Computed values

- CoNiCu4Al4 in Cm, at p = 4.5 GPa: vdW-DF3-opt1 density of states N(E) averaged over approximately EF ± 0.2 eV 0.515 states/eV per atom
- RaCrS2 in P4/nmm, ε_biax = +4.5% in the (001) plane: LDA density of states N(E) averaged over approximately EF ± 0.2 eV 0.215 states/eV per atom, DOS spin polarization near EF 77.56 %, maximum atom-resolved spin moment 3.218 Bohr magnetons, magneto-crystalline anisotropy energy per atom (positive values indicate an easy axis) 0.107 meV per atom, Ku 0.690 MJ/m³, M_orb for the most magnetic atomic species -0.022 Bohr magnetons
- EuNiCu2 in R3m: TASK density of states N(E) averaged over approximately EF ± 0.2 eV 1.990 states/eV per atom, average electron speed at the Fermi level 1.239 10⁵ m/s, DOS spin polarization near EF 81.65 %, maximum atom-resolved spin moment 6.550 Bohr magnetons
- IrNiPd4 in Amm2, ε_biax = -1.5% in the (001) plane: PBEsol density of states N(E) averaged over approximately EF ± 0.2 eV 1.879 states/eV per atom, DOS spin polarization near EF -36.08 %, maximum atom-resolved spin moment 0.876 Bohr magnetons, strain energy 7.022 meV per atom, average in-plane stress (σxx + σyy)/2 (tensile > 0) -5.306 GPa
- V3Cr3Ge2 in R32, ε_biax = -0.8% in the (0001) plane: optB88-vdW density of states N(E) averaged over approximately EF ± 0.2 eV 0.503 states/eV per atom
- half-Heusler LiInSn in F-43m: optB88-vdW density of states N(E) averaged over approximately EF ± 0.2 eV 0.088 states/eV per atom, G_VRH 20.28 GPa, aggregate Young's modulus Y (VRH) 50.16 GPa, second-order elastic constant C11 51.79 GPa, second-order elastic constant C12 21.74 GPa, second-order elastic constant C44 24.79 GPa
- CrRh3 in Pm-3m, ε_biax = -1% in the (001) plane: PBEsol density of states N(E) averaged over approximately EF ± 0.2 eV 0.893 states/eV per atom, average electron speed at the Fermi level 5.001 10⁵ m/s, DOS spin polarization near EF 39.20 %, maximum atom-resolved spin moment 1.631 Bohr magnetons, magneto-crystalline anisotropy energy per atom (positive values indicate an easy axis) 0.005 meV per atom, Ku 0.057 MJ/m³
- Ti5Mo4Al in P4/mmm: LDA density of states N(E) averaged over approximately EF ± 0.2 eV 1.361 states/eV per atom
- Sc5PSe4 in I4/m: vdW-DF-cx density of states N(E) averaged over approximately EF ± 0.2 eV 0.501 states/eV per atom
- TaMnPt2 in I4/mmm: LDA density of states N(E) averaged over approximately EF ± 0.2 eV 0.612 states/eV per atom, average electron speed at the Fermi level 4.274 10⁵ m/s, DOS spin polarization near EF -2.11 %, maximum atom-resolved spin moment 2.349 Bohr magnetons, magneto-crystalline anisotropy energy per atom (positive values indicate an easy axis) -0.595 meV per atom, Ku -6.677 MJ/m³
- LaCeCu2Si2 in P-3m1: HSE06 density of states N(E) averaged over approximately EF ± 0.2 eV 0.255 states/eV per atom, DOS spin polarization near EF 19.65 %, maximum atom-resolved spin moment 0.971 Bohr magnetons
- Ti3Mo4 in I4/mmm, at p = 2.5 GPa: HSE06 density of states N(E) averaged over approximately EF ± 0.2 eV 0.738 states/eV per atom
- Sr2CoPd3Ga4 in P-4m2: LDA density of states N(E) averaged over approximately EF ± 0.2 eV 0.561 states/eV per atom, maximum atom-resolved spin moment 0.000 Bohr magnetons
- HfTiMoPd in P4mm, ε_biax = +3.6% in the (001) plane: LDA+SOC density of states N(E) averaged over approximately EF ± 0.2 eV 0.750 states/eV per atom, average electron speed at the Fermi level 3.374 10⁵ m/s
- CdGaPTe in R3m: LDA density of states N(E) averaged over approximately EF ± 0.2 eV 0.070 states/eV per atom
- Mg2Hg2ZnTe5 in R3m: r2SCAN density of states N(E) averaged over approximately EF ± 0.2 eV 0.417 states/eV per atom
- LaYSbBi in R3m, -2% uniaxial strain along [11-20]: BEEF-vdW density of states N(E) averaged over approximately EF ± 0.2 eV 0.152 states/eV per atom, average electron speed at the Fermi level 5.281 10⁵ m/s
- La3Hg2Sn4 in C2/m: optB88-vdW density of states N(E) averaged over approximately EF ± 0.2 eV 0.386 states/eV per atom
- GaBSi4Sb2 in I-4: WC density of states N(E) averaged over approximately EF ± 0.2 eV 0.069 states/eV per atom
- ZrTa3CrN5 in R3m: r2SCAN (remark: doubtful: two programs disagree under PBEsol) density of states N(E) averaged over approximately EF ± 0.2 eV 0.394 states/eV per atom, maximum atom-resolved spin moment 2.759 Bohr magnetons
- TiAg3 in Fm-3m: AM05+SOC density of states N(E) averaged over approximately EF ± 0.2 eV 0.939 states/eV per atom
- NbMoTe4 in Amm2, uniaxial strain ∥ [100]: +1.6%: LDA density of states N(E) averaged over approximately EF ± 0.2 eV 0.596 states/eV per atom
- PdPtB in P2/m, ε_biax = +0.75% in the (001) plane: BLYP density of states N(E) averaged over approximately EF ± 0.2 eV 0.273 states/eV per atom
- MnS in P6_3mc: LDA (remark: not the ground state) density of states N(E) averaged over approximately EF ± 0.2 eV 0.446 states/eV per atom, average electron speed at the Fermi level 1.508 10⁵ m/s, DOS spin polarization near EF -54.68 %, maximum atom-resolved spin moment 4.202 Bohr magnetons; vs measured: ordered moment 5 μB (wurtzite, for Mn)
- Ti2CN in C2/m, uniaxial strain ∥ [100]: +3%: OFR2 density of states N(E) averaged over approximately EF ± 0.2 eV 0.335 states/eV per atom
- RhAgCu5Al in Pmm2, strained +3.38% in shear between [010] and [001]: N12 density of states N(E) averaged over approximately EF ± 0.2 eV 0.387 states/eV per atom
- Sc2Pt6B in Fm-3m: vdW-DF3-opt1 density of states N(E) averaged over approximately EF ± 0.2 eV 0.717 states/eV per atom
- BaPdGa6 in P4/mmm, ε_biax = +2% in the (001) plane: HSE06 density of states N(E) averaged over approximately EF ± 0.2 eV 0.300 states/eV per atom
- Pt3In in I4/mmm, uniaxial strain ∥ [110]: +0.8%: PBEsol density of states N(E) averaged over approximately EF ± 0.2 eV 0.886 states/eV per atom, average electron speed at the Fermi level 3.342 10⁵ m/s, strain energy 0.462 meV per atom, σ (uniaxial, tension positive) 1.118 GPa
- Fe3Ir in P4/mmm, (001) biaxial strain, ε∥ = +3.6%, ε⊥ = 0: r2SCAN density of states N(E) averaged over approximately EF ± 0.2 eV 0.439 states/eV per atom, DOS spin polarization near EF -43.25 %, maximum atom-resolved spin moment 3.234 Bohr magnetons
- MnCo4In5 in P4/mmm: PBEsol density of states N(E) averaged over approximately EF ± 0.2 eV 0.626 states/eV per atom, DOS spin polarization near EF -2.54 %, maximum atom-resolved spin moment 3.047 Bohr magnetons, magneto-crystalline anisotropy energy per atom (positive values indicate an easy axis) 0.061 meV per atom, Ku 0.658 MJ/m³, M_orb for the most magnetic atomic species 0.027 Bohr magnetons
- NbAg3 in P4/nmm, -1% uniaxial strain along [001]: HSE06 density of states N(E) averaged over approximately EF ± 0.2 eV 0.373 states/eV per atom